DFT results

Boltzmann equation in r2SCAN+U+rVV10 run on CaVSi2O6 [C2/c] finished: share of the lattice thermal conductivity that is tunnelling between modes at 300 K by the Boltzmann equation in r2SCAN+U = 6.00 %, mean width of the phonons, as a share of their frequency, at 300 K by the Boltzmann equation in r2SCAN+U = 1.20 %
Boltzmann equation in r2SCAN+U run on nickel oxide [Fm-3m] finished: share of the lattice thermal conductivity that is tunnelling between modes at 300 K by the Boltzmann equation in r2SCAN+U = 0.35 %, mean width of the phonons, as a share of their frequency, at 300 K by the Boltzmann equation in r2SCAN+U = 1.29 %
Boltzmann equation in r2SCAN+U run on Ba4Ag2O7 [P21/c] finished: share of the lattice thermal conductivity that is tunnelling between modes at 300 K by the Boltzmann equation in r2SCAN+U = 19.74 %, ratio of the best direction's lattice thermal conductivity to the worst's at 300 K by the Boltzmann equation in r2SCAN+U = 1.35, lattice thermal conductivity in its worst direction at 300 K by the Boltzmann equation in r2SCAN+U = 1.51 W/(m K), mean width of the phonons, as a share of their frequency, in r2SCAN+U at 300 K = 6.4 %, mean lattice thermal conductivity in r2SCAN+U at 300 K = 1.70 W/(m K)
Boltzmann equation in r2SCAN+U+rVV10 run on TiGeO3 [R-3] finished: share of the lattice thermal conductivity that is tunnelling between modes at 300 K by the Boltzmann equation in r2SCAN+U = 3.32 %, mean width of the phonons, as a share of their frequency, at 300 K by the Boltzmann equation in r2SCAN+U = 3.27 %, mean lattice thermal conductivity at 300 K by the Boltzmann equation in r2SCAN+U = 11.95 W/(m K)
Boltzmann equation in r2SCAN+U run on CaCoSi2O6 pyroxene finished: share of the lattice thermal conductivity that is tunnelling between modes at 300 K by the Boltzmann equation in r2SCAN+U = 7.79 %, mean width of the phonons, as a share of their frequency, at 300 K by the Boltzmann equation in r2SCAN+U = 1.50 %
Boltzmann equation in r2SCAN+U run on Cu2CoSiO5 [C2/m] finished: share of the lattice thermal conductivity that is tunnelling between modes at 300 K by the Boltzmann equation in r2SCAN+U = 10.00 %, mean width of the phonons, as a share of their frequency, at 300 K by the Boltzmann equation in r2SCAN+U = 3.40 %
Boltzmann equation in r2SCAN+U run on Li4CrSbO6 [C2] finished: share of the lattice thermal conductivity that is tunnelling between modes at 300 K by the Boltzmann equation in r2SCAN+U = 13.93 %, mean width of the phonons, as a share of their frequency, at 300 K by the Boltzmann equation in r2SCAN+U = 5.40 %
Boltzmann equation in r2SCAN+U run on mercury ferrite [Fd-3m] finished: share of the lattice thermal conductivity that is tunnelling between modes at 300 K by the Boltzmann equation in r2SCAN+U = 13.27 %, mean width of the phonons, as a share of their frequency, at 300 K by the Boltzmann equation in r2SCAN+U = 3.46 %
Boltzmann equation in r2SCAN+U run on Mn2VO5 [C2/c] finished: share of the lattice thermal conductivity that is tunnelling between modes at 300 K by the Boltzmann equation in r2SCAN+U = 18.46 %, mean width of the phonons, as a share of their frequency, at 300 K by the Boltzmann equation in r2SCAN+U = 3.42 %
Boltzmann equation in r2SCAN+U run on crednerite (CuMnO2) finished: share of the lattice thermal conductivity that is tunnelling between modes at 300 K by the Boltzmann equation in r2SCAN+U = 1.00 %, mean width of the phonons, as a share of their frequency, at 300 K by the Boltzmann equation in r2SCAN+U = 1.90 %
Boltzmann equation in r2SCAN+U run on galaxite (manganese aluminate) finished: share of the lattice thermal conductivity that is tunnelling between modes at 300 K by the Boltzmann equation in r2SCAN+U = 3.65 %, mean width of the phonons, as a share of their frequency, at 300 K by the Boltzmann equation in r2SCAN+U = 1.09 %
Boltzmann equation in r2SCAN+U run on Ca3Mn2O7 [Cmc21] finished: share of the lattice thermal conductivity that is tunnelling between modes at 300 K by the Boltzmann equation in r2SCAN+U = 15.51 %, mean width of the phonons, as a share of their frequency, at 300 K by the Boltzmann equation in r2SCAN+U = 2.25 %
Boltzmann equation in r2SCAN+U run on Ni2MnTi3(AsO4)6 [R3] finished: share of the lattice thermal conductivity that is tunnelling between modes at 300 K by the Boltzmann equation in r2SCAN+U = 45.18 %, mean width of the phonons, as a share of their frequency, at 300 K by the Boltzmann equation in r2SCAN+U = 4.11 %
Boltzmann equation in r2SCAN+U run on Cu2MgO3 [Pmmn] finished: share of the lattice thermal conductivity that is tunnelling between modes at 300 K by the Boltzmann equation in r2SCAN+U = 1.85 %, mean width of the phonons, as a share of their frequency, in r2SCAN+U at 300 K = 1.5 %
Boltzmann equation in r2SCAN+U run on BaFe(PO4)F2 [P21/c] finished: share of the lattice thermal conductivity that is tunnelling between modes at 300 K by the Boltzmann equation in r2SCAN+U = 19.22 %, mean width of the phonons, as a share of their frequency, in r2SCAN+U at 300 K = 2.5 %
Boltzmann equation in r2SCAN+U run on α-CoV2O6 [C2/m] finished: share of the lattice thermal conductivity that is tunnelling between modes at 300 K by the Boltzmann equation in r2SCAN+U = 10.00 %, mean width of the phonons, as a share of their frequency, at 300 K by the Boltzmann equation in r2SCAN+U = 3.50 %
Boltzmann equation in r2SCAN+U run on jimboite (manganese orthoborate) finished: share of the lattice thermal conductivity that is tunnelling between modes at 300 K by the Boltzmann equation in r2SCAN+U = 11.12 %, mean width of the phonons, as a share of their frequency, at 300 K by the Boltzmann equation in r2SCAN+U = 2.79 %
Boltzmann equation in r2SCAN+U run on orthorhombic copper niobate finished: share of the lattice thermal conductivity that is tunnelling between modes at 300 K by the Boltzmann equation in r2SCAN+U = 14.39 %, mean width of the phonons, as a share of their frequency, at 300 K by the Boltzmann equation in r2SCAN+U = 1.99 %
Boltzmann equation in r2SCAN+U run on FeVMoO7 [P-1] finished: share of the lattice thermal conductivity that is tunnelling between modes at 300 K by the Boltzmann equation in r2SCAN+U = 36.47 %, mean width of the phonons, as a share of their frequency, at 300 K by the Boltzmann equation in r2SCAN+U = 5.79 %
Boltzmann equation in r2SCAN+U run on Mg4VO5 [I4/m] finished: share of the lattice thermal conductivity that is tunnelling between modes at 300 K by the Boltzmann equation in r2SCAN+U = 1.60 %, mean width of the phonons, as a share of their frequency, at 300 K by the Boltzmann equation in r2SCAN+U = 0.66 %
Boltzmann equation in r2SCAN+U run on TiV2O4 [Fd-3m] finished: share of the lattice thermal conductivity that is tunnelling between modes at 300 K by the Boltzmann equation in r2SCAN+U = 1.92 %, mean width of the phonons, as a share of their frequency, in r2SCAN+U at 300 K = 0.7 %
Boltzmann equation in r2SCAN+U run on Ca2Pd3O8 [C2/m] finished: share of the lattice thermal conductivity that is tunnelling between modes at 300 K by the Boltzmann equation in r2SCAN+U = 1.11 %, ratio of the best direction's lattice thermal conductivity to the worst's at 300 K by the Boltzmann equation in r2SCAN+U = 1.91, lattice thermal conductivity in its worst direction at 300 K by the Boltzmann equation in r2SCAN+U = 11.23 W/(m K), mean width of the phonons, as a share of their frequency, in r2SCAN+U at 300 K = 0.7 %, mean lattice thermal conductivity in r2SCAN+U at 300 K = 17.99 W/(m K)
Boltzmann equation in r2SCAN+U run on Mg3NiO4 [Pm-3m] finished: share of the lattice thermal conductivity that is tunnelling between modes at 300 K by the Boltzmann equation in r2SCAN+U = 1.64 %, mean width of the phonons, as a share of their frequency, in r2SCAN+U at 300 K = 0.9 %
Boltzmann equation in r2SCAN+U run on Ca3Fe2Hf2SiO12 [I41/acd] finished: share of the lattice thermal conductivity that is tunnelling between modes at 300 K by the Boltzmann equation in r2SCAN+U = 18.23 %, mean width of the phonons, as a share of their frequency, at 300 K by the Boltzmann equation in r2SCAN+U = 1.73 %